| Crystal | Symmetry | Method | Result |
|---|---|---|---|
| Pb2U3Se8 | C2/m | r²SCAN+rVV10 | DOS at the Fermi level (SOC included) 0.42 per eV per atom |
| MoMn3Pt12 | P4/mmm | r²SCAN | DOS at the Fermi level (SOC included) 0.74 per eV per atom |
| RhAuSn4 | Pbam, no. 55 | r²SCAN | DOS at the Fermi level (SOC included) 0.30 per eV per atom |
| Ti5Ta5Si6 | Amm2, no. 38 | r²SCAN | DOS at the Fermi level (SOC included) 0.68 per eV per atom; atomisation energy per atom including spin-orbit effects 6.25 eV/atom |
| Cu3SnBr2F6 | C2/m, no. 12 | r²SCAN+U | DOS at the Fermi level (SOC included) 0.19 per eV per atom |
| HfAu6Al | C2/m, no. 12 | r²SCAN | DOS at the Fermi level (SOC included) 0.21 per eV per atom |
| La3SbN | P63/mmc | r²SCAN+rVV10 | DOS at the Fermi level (SOC included) 0.61 per eV per atom |
| Ni3Bi2S2 | R-3m | r²SCAN | DOS at the Fermi level (SOC included) 0.48 per eV per atom |